First-principles data

## Sb4SeS5 [Cm], sheet, 1 layer
r²SCAN+D4 results
remark: doubtful
E_vac − E_VBM: 5.72 eV

## W3S4Se2 [Cm], ultrathin sheet, 2-layer
r²SCAN+rVV10 results
remark: doubtful
E_vac − E_VBM: 5.78 eV